First-principles data

Crystal, Symmetry, Case, Theory, Remark, Effective mass of electrons [m_0]
trigonal Sc₂InN₃, P3̄m1, -1% biaxial strain in the (10-10) plane, r2SCAN meta-GGA, doubtful, 0.56
LT-TiPtGe, -, -0.8% biaxial strain in the (001) plane, WC, doubtful, 0.51